Simulation summary

[HSE06 on r²SCAN geometries] amorphous In-Ga-Zn oxide (In:Ga:Zn = 1:2:1), O atom (bonded to 2 Ga and 1 Zn; 2.83 Å from the defect) at an O vacancy (charge +2; the missing O was bonded to 1 In, 2 Ga and 1 Zn; nearest metals Ga at 2.4 Å, Zn at 2.5 Å, In at 2.5 Å, Ga at 2.8 Å and Ga at 3.6 Å) (remark: such values missed their lab check; a learned potential made the glass): ¹⁷O quadrupolar coupling constant C_Q = 5.77 MHz
[r2SCAN] In-Ga-Zn oxide (amorphous, 1:1:4 metal atomic ratio), O atom (bonded to 1 Ga and 3 Zn at 1.82 to 2.01 Å), defect-free, quenched sample 3 (remark: such values missed their lab check; a learned potential made the glass): ¹⁷O quadrupolar coupling constant C_Q = -2.92 MHz, EFG asymmetry parameter η = 0.76